Simulation summary

| compound | space group | system | functional | remark | result |
|---|---|---|---|---|---|
| W2TiTa2C5 | C2/m, #12 | - | PET-OMAD-S (machine-learned potential) | - | ΔE_f -0.45 eV/atom |
| Sr2HfTaO6 | P4/mmm | - | MACE-MPA-0 (machine-learned potential) | - | volume per atom 13.8 Å³/atom |
| CdLaLiAs2 | Pmmm, #47 | on the lattice of LiLaCdP2 | PET-OMat-S (machine-learned potential) | - | bulk modulus 80 GPa |
| Hf4CN2 | I4/mmm, #139 | - | PBEsol | - | average DOS within approximately ±0.4 eV of the Fermi level 0.421 states/eV per atom; relative energy vs. I-4m2 ordering -20.24 meV/atom |
| SnAlAu5Ag | R3m, #160 | - | PBEsol | - | ΔE_f -0.11 eV/atom |
| MgZn2O3 | P3m1 | - | r2SCAN | - | volume per atom 11.9 Å³/atom |
| PtAl2 | Fm-3m | on the lattice of PtIn2 | PET-OMat-S (machine-learned potential) | without LO-TO splitting | top zone-centre optical mode 151 1/cm |
| Pt2NiCu3 | P-3m1 | +1% biaxial strain in the (0001) plane | PBE | - | volume per atom 13.5 Å³/atom |
| SnSi2O6 | C2, #5 | -1% uniaxial strain along [001] | PBEsol | - | lattice parameter a 9.253 Å; unit-cell parameter b 4.867 Å; length of lattice vector c 5.630 Å; theoretical density 3.549 g/cm^3; avg. NN distance r_NN 1.662 Å; shortest Si–X distance (X in the first shell) 1.622 Å |
| PbZn5SeTe5 | P3m1 | - | HSE06@PBE | doubtful: the step to a band edge, which was taken from another method's bands, may not hold here | theoretical band gap E_g 0.88 eV |
| lead zirconate titanate 50/50 | I4mm, #107 | +0.8% uniaxial strain along [001] | PBE | - | E_strain 0.032 meV/atom; uniaxial tensile stress (negative in compression) 0.101 GPa |
| CrCoAg2F7 | Imma, #74 | - | PBE+U | - | ΔE_f -2.21 eV/atom |